First-principles data

With DFT-HSE06, we obtain for a nitrogen interstitial (N(i)) in cubic boron nitride in F-43m, No. 216 (charge 0, spin 1/2, about D2 symmetry, nucleus: B with 4 N at 1.53 to 1.57 Å, 3.58 Å from the atom with the most spin, mean of 4 alike) (remark: in a test radical the isotropic part was over 25% off the all-electron value) a principal ¹¹B hyperfine value (smallest in size) of 5.44 MHz, a principal ¹¹B hyperfine value (middle in size) of 5.47 MHz, a principal ¹¹B hyperfine value (largest in size) of 8.84 MHz and a core-polarization part of the isotropic ¹¹B hyperfine coupling of -0.69 MHz.